BaNb2Co2As4 (Imma, No. 74) | DFT (r2SCAN) (remark: the magnetic order is undecided) | maximum local magnetic moment: 1.17 Bohr magnetons | magnetization: 0.14 T | absolute DOS spin polarization at E_F: 7 % | energy by which FM order is favored over the best competing order: 0.0 meV per magnetic atom
Mn4Cu2Au2N (I4/mmm) | DFT (r2SCAN) | ΔE_f: -0.32 eV atom⁻¹
Y2CoSe (Cmcm) | DFT (r2SCAN) | maximum local magnetic moment: 1.57 Bohr magnetons | magnetization: 0.00 T | absolute DOS spin polarization at E_F: 0.00 % | energy by which FM order is favored over the best competing order: -54 meV per magnetic atom
Ru3Au5 (P4/mmm, No. 123) | DFT (r2SCAN) | mass per unit volume: 15.30 g/cm^3 | energy relative to competing phases: 339 meV atom⁻¹ | atomisation energy per atom: 4.16 eV atom⁻¹ | density of states at the Fermi level: 0.72 per eV per atom
Mn2WN3 (Cm, No. 8) | DFT (r2SCAN) | mass per unit volume: 7.52 g/cm^3 | energy relative to competing phases: 66 meV atom⁻¹ | atomisation energy per atom: 5.35 eV atom⁻¹
Ra2MoO4 (Pnma) | r2SCAN+U | maximum local magnetic moment: 0.87 Bohr magnetons | magnetization: 0.00 T | energy by which FM order is favored over the best competing order: -4 meV per magnetic atom
ScFeSi (Pnma) | DFT (r2SCAN) | energy by which the lowest altermagnetic ordering is favored over its best non-AM competitor: -1.1 meV per magnetic atom
SiBI7 (R3, No. 146) | DFT (r2SCAN) | shear modulus G: 2 GPa | Young's modulus of elasticity: 5 GPa
Cu2CdSiSeS3 (Cm, No. 8) | hybrid DFT (HSE06) | computed smallest direct band-gap energy E_g,dir: 2.09 eV
Co2Sb2O5 (C2/c) | r2SCAN+U+rVV10 | average volume per atom: 17.6 Å^3/atom
LaAg5In2 (P21/m, No. 11) | DFT (r2SCAN) | magnetization M: 0.00 μB per atom
Tl4SnS4 (P2/m), (001) surface | r2SCAN+rVV10 | ionization energy: 5.07 eV